Simulation summary

formula, space group, functional, formation energy [eV per atom]
TiCu4ZnAl2, "P4/mmm, #123", MACE-MPA-0 (machine-learned potential), -0.21